Computed values

amorphous InGaZnO4, Zn atom (bonded to 4 O; 2.50 Å from the defect) at interstitial H (charge +1; as a hydroxyl; nearest metals Zn at 2.4 Å, Zn at 2.5 Å, Zn at 2.6 Å, In at 2.7 Å and Zn at 2.9 Å) by r2SCAN meta-GGA (remark: such values missed their lab check; a learned potential made the glass; includes a lasting rearrangement of the glass) -> electric quadrupole interaction constant C_Q(⁶⁷Zn) -18.7 MHz, EFG asymmetry parameter η 0.40